DFT results

compound	symmetry	case	method	density of states within about 0.4 eV of the Fermi level [states/eV per atom]
Cu7P	Fm-3m	neutral P antisite on the Cu site (P(Cu)) (next to 12 Cu), simulation box of 32 atoms	hybrid DFT (HSE06)	0.205